When calcium bismuth rhodium oxide (Ca2BiRhO6) in No. 14 is calculated with DFT (r2SCAN), the hole effective mass along the b axis is 1.9 mₑ, the hole mass 9° off the bc-plane normal is 2.0 mₑ and the effective hole mass along a direction tilted 9° from the c axis is 2.5 mₑ.